DFT results

rhombohedral F6 Hg2 Si1 [R3m] by DFT-r2SCAN → formation energy -2.45 eV atom⁻¹
orthorhombic ordered Hf$_{0.5}$Zr$_{0.5}$H [Pmmm] by DFT-r2SCAN → formation energy -0.47 eV atom⁻¹
monoclinic Ba1 Cl1 N1 Sr1 [P2$_1$/m] by r2SCAN, of the electrons alone → optical anisotropy Δn 0.144, refr. index 2.141
triclinic Cl3 I1 N1 V1 [P$\bar{1}$] by r2SCAN+D4 → formation energy -0.84 eV atom⁻¹